DFT results

When the (100) surface of La2SnS5 (space group Pbam) (7.9 Å film) is calculated with PBE, the mean distance to the nearest neighbour is 2.685 Å, the distance between the film's outermost nuclei is 6.784 Å and the shortest distance between two atoms is 2.481 Å. We ran PBE on the (11-20) AlBNP surface (space group P3m1, no. 156) (7.9 Å thick film) and found that its mean distance to the nearest neighbour is 1.714 Å, its distance between the film's outermost nuclei is 6.847 Å and its shortest distance between two atoms is 1.415 Å. When the (010) surface of Fe2Ni3Al5 (space group C2/m) (4.0 Å film) is calculated with PBEsol (remark: doubtful), the mean distance to the nearest neighbour is 2.434 Å, the distance between the film's outermost nuclei is 2.755 Å and the shortest distance between two atoms is 2.311 Å. We ran PBE on the (11-20) Sn2SeTe surface (space group R-3m, no. 166) (8.8 Å thick film) and found that its mean distance to the nearest neighbour is 2.854 Å, its distance between the film's outermost nuclei is 6.856 Å and its shortest distance between two atoms is 2.800 Å. We ran PBEsol on the (11-20) Zn2STe surface (space group P3m1, no. 156) (8.1 Å thick film) and found that its mean distance to the nearest neighbour is 2.352 Å, its distance between the film's outermost nuclei is 6.989 Å and its shortest distance between two atoms is 2.246 Å. We ran PBEsol on the (0 0 1) MnP-type PtSi surface (11.8 Å thick film) and found that its mean distance to the nearest neighbour is 2.410 Å, its distance between the film's outermost nuclei is 10.83 Å and its shortest distance between two atoms is 2.374 Å. We ran PBEsol on the (010) surface of RuIrGe2 (space group Pmn21) (17.6 Å film) and found that its mean distance to the nearest neighbour is 2.477 Å, its distance between the film's outermost nuclei is 16.72 Å and its shortest distance between two atoms is 2.448 Å. We ran PBEsol on the (001) surface of Ba2CuO3 (space group Immm) (6.5 Å film) and found that its mean distance to the nearest neighbour is 2.184 Å, its distance between the film's outermost nuclei is 3.806 Å and its shortest distance between two atoms is 1.896 Å. We ran PBEsol on a sheet of Sn2Ge2Se7O and found that its mean distance to the nearest neighbour is 2.421 Å, its height between the outermost atoms is 3.212 Å, its lattice constant a is 7.169 Å, its lattice constant b is 12.59 Å, its mean distance from O to its 3 nearest neighbours is 2.126 Å and its mean distance from Se to its 3 nearest neighbours is 2.628 Å. When the (11-20) MoHfCN surface (space group P3m1, no. 156) (8.8 Å thick film) is calculated with LDA, the mean distance to the nearest neighbour is 2.092 Å, the distance between the film's outermost nuclei is 7.541 Å and the shortest distance between two atoms is 1.974 Å. When the (0 1 0) MoPt2-type Ni2V surface (7.0 Å thick film) is calculated with PBEsol, the mean distance to the nearest neighbour is 2.448 Å, the distance between the film's outermost nuclei is 5.262 Å and the shortest distance between two atoms is 2.424 Å. When the (110) surface of RuGe (space group Pm-3m) (12.9 Å film) is calculated with PBE, the mean distance to the nearest neighbour is 2.582 Å, the distance between the film's outermost nuclei is 10.93 Å and the shortest distance between two atoms is 2.525 Å. When a sheet of LiBiBr4 (space group C2/m) (1 layer) is calculated with PBE+D3(BJ), the mean distance to the nearest neighbour is 2.790 Å, the height between the outermost atoms is 3.405 Å, the lattice constant a is 4.050 Å and the lattice constant b is 6.935 Å. When the (11-20) CuPt-ordered In2PAs surface (8.6 Å thick film) is calculated with PBE, the mean distance to the nearest neighbour is 2.580 Å, the distance between the film's outermost nuclei is 7.168 Å and the shortest distance between two atoms is 2.546 Å. When the (0 1 0) PtGe2 surface (space group Pnnm, no. 58) (15.5 Å thick film) is calculated with PBEsol, the mean distance to the nearest neighbour is 2.481 Å, the distance between the film's outermost nuclei is 13.83 Å and the shortest distance between two atoms is 2.445 Å. We ran PBE on the (1 0 0) NiRuTa4 surface (space group I422, no. 97) (9.4 Å thick film) and found that its mean distance to the nearest neighbour is 2.580 Å, its distance between the film's outermost nuclei is 7.475 Å and its shortest distance between two atoms is 2.509 Å. We ran PBEsol on the (11-20) Zn3Cd2S5 surface (space group R3m, no. 160) (5.9 Å thick film) and found that its mean distance to the nearest neighbour is 2.312 Å, its distance between the film's outermost nuclei is 4.391 Å and its shortest distance between two atoms is 2.246 Å. When a two-dimensional (2D) nanosheet of PtPd2SeS5 is calculated with PBEsol, the mean distance to the nearest neighbour is 2.381 Å, the height between the outermost atoms is 2.579 Å, the lattice constant a is 6.130 Å, the lattice constant b is 10.62 Å, the mean distance from Pt to its 6 nearest neighbours is 2.392 Å and the mean distance from Pd to its 6 nearest neighbours is 2.389 Å. We ran PBE on the (11-20) MoWSb2 surface (space group P-6m2, no. 187) (5.4 Å thick film) and found that its mean distance to the nearest neighbour is 2.609 Å, its distance between the film's outermost nuclei is 4.482 Å and its shortest distance between two atoms is 2.250 Å. When the (0 1 0) TiNb3O8 surface (space group Cmmm, no. 65) (3.5 Å thick film) is calculated with PBE, the mean distance to the nearest neighbour is 1.958 Å, the distance between the film's outermost nuclei is 2.554 Å and the shortest distance between two atoms is 1.952 Å. We ran rev-vdW-DF2 on a two-dimensional (2D) nanosheet of 2H-WTe2 (space group P6_3/mmc, no. 194) (1L nanosheet) and found that its mean distance to the nearest neighbour is 2.741 Å, its height between the outermost atoms is 3.645 Å and its lattice constant a is 3.546 Å. When the (11-20) O3-RhNaO2 surface (9.4 Å thick film) is calculated with PBEsol, the mean distance to the nearest neighbour is 2.094 Å, the distance between the film's outermost nuclei is 8.122 Å and the shortest distance between two atoms is 1.967 Å. We ran rVV10 on a sheet of alpha-SnS (space group Pnma) (1 layer) and found that its mean distance to the nearest neighbour is 2.617 Å, its height between the outermost atoms is 2.917 Å, its lattice constant a is 4.106 Å and its lattice constant b is 4.302 Å. We ran PBEsol on the (1 1 1) L12 FePd3 surface (8.8 Å thick film) and found that its mean distance to the nearest neighbour is 2.611 Å, its distance between the film's outermost nuclei is 6.655 Å and its shortest distance between two atoms is 2.601 Å.